- Sn on Ta's site in amorphous TaC, mean over sites: r²SCAN (remark: not checked against measurements; a learned potential made the glass) substitution energy (against bulk Sn and bulk Ta) 3.91 eV
- Cu substituting for one Ir atom 2.2 Å beneath the stepped Ir(211) surface: rev-vdW-DF2 (remark: this method missed its lab check on pure metals) substitution energy (Cu taken from solid Cu, Ir returned to solid Ir) 0.12 eV, segregation energy (from the like site 4.6 Å deep, negative if this site is favored) -0.47 eV
- Sb substituting for one Co atom at a depth of 0.9 Å in Co/Si-terminated CoSi(100), Sb does not stay on-site when relaxed: BEEF-vdW on rescaled rev-vdW-DF2 geometries (remark: the same calculation in rev-vdW-DF2 missed its lab check on pure metals; the clean slab may be magnetic) substitution energy (Sb taken from gaseous SbH3 minus 3/2 H2, Co returned to ferromagnetic solid Co) -1.02 eV
- As in place of one W atom 3.1 Å below the W(100) surface: RPBE on rescaled rev-vdW-DF2 geometries (remark: the same calculation in rev-vdW-DF2 missed its lab check on pure metals) substitution energy (As taken from gaseous AsH3 minus 3/2 H2, W returned to solid W) 1.28 eV, segregation energy (from the like site 4.6 Å deep, negative if this site is favored) -0.54 eV